Q: What does hybrid DFT (HSE06) give for a defect pair of a nitrogen substitutional on oxygen and an oxygen monovacancy in corundum (Al$_2$O$_3$) (charge +2, spin 1/2, about C1 symmetry, nucleus: Al with 4 O at 1.75 to 1.96 Å and 1 N at 1.86 Å, 1.86 Å from the atom with the most spin) (remark: the sign means little, as η is near 1)?
A: The aluminum-27 nuclear quadrupole coupling eQV_zz/h is 7.72 MHz and the electric field gradient asymmetry parameter is 0.92.

Task: estimate the PBEsol on HSE06 geometries result for As on Al's site in wurtzite AlN in P63mc (charge -3, spin 1/2, about C1 symmetry, nucleus: Al with 4 N at 1.84 to 1.92 Å, 2.73 Å from the atom with the most spin) (remark: this charge is never the stable one).
Answer: aluminum-27 nuclear quadrupole coupling eQV_zz/h -5.48 MHz and Voronoi spin population of the atom 0.025 electrons